Q: What does RPBE//r2SCAN+rVV10 give for the reaction Ta(NMe2)5 → Ta(NMe2)4* + NMe2* (dissociative adsorption) on adsorbate-free α-quartz SiO2(0001) slab capped by siloxane linkages (1.44 nm² cell) (remark: r2SCAN+rVV10 missed its lab check on barriers; another bond may react more easily; may be largely strain)?
A: The Ea,rev is 0.42 eV.